Mo4STe7 (P3m1), +0.75% shear strain between [1-100] and [11-20]; rev-vdW-DF2; energy relative to the unstrained cell 0.232 meV/atom; shear stress 0.385 GPa
ordered Ga0.5Al0.5P (R3m, rhombohedral), under biaxial strain of +2.4% in the (0001) plane; r2SCAN+D4; energy relative to the unstrained cell 14.46 meV/atom; mean in-plane stress, positive in tension 4.605 GPa
Li2TiSiO5 (P4/nmm), +0.75% biaxial strain in the (001) plane; rigid-ion Morse (force field) (remark: doubtful: it relaxed to a cell whose proportions differ from the given one's by over 8%); energy relative to the unstrained cell 0.805 meV/atom; mean in-plane stress, positive in tension 1.765 GPa
HfTiV2O8 (P2), -1.6% biaxial strain in the (001) plane; MACE-MPA-0 (machine-learned potential); energy relative to the unstrained cell 4.416 meV/atom; mean in-plane stress, positive in tension -3.616 GPa
HAlO2, ultrathin sheet, in-plane uniaxial ε = +1.2%, ⊥ shortest lattice translation; MACE-MPA-0 (machine-learned potential); energy relative to the unstrained cell 0.818 meV/atom; uniaxial stress, positive in tension 1.612 N/m
VReSe2S2, sheet, -0.5% uniaxial strain in its plane, at right angles to a shortest lattice vector; PET-OMAD-S+D3(BJ) (machine-learned potential); energy relative to the unstrained cell 0.167 meV/atom; uniaxial stress, positive in tension -0.440 N/m
BaAg2Pb (R-3m, rhombohedral), uniaxially strained by -3% along [0001]; PBEsol (remark: doubtful); energy relative to the unstrained cell 3.042 meV/atom
ordered Ge0.25Si0.75O2 (Immm, orthorhombic), +6.75% [010]/[100] shear strain; rigid-ion Morse (force field); energy relative to the unstrained cell 21.84 meV/atom; shear stress 12.16 GPa